Simulation summary

formula, symmetry, method, calculated bandgap Eg for a single spin orientation [eV]
monoclinic Ca3AcTi4O12, "Pm, #6", hybrid DFT (HSE06), 4.36